Computed values

Al substituting for Ge in K2Cu2GeS4 (P2/c) (1 in 4) was studied in HSE06 (remark: doubtful: it includes the strain energy of another functional's geometry), where its substitutional energy equals -1.08 eV.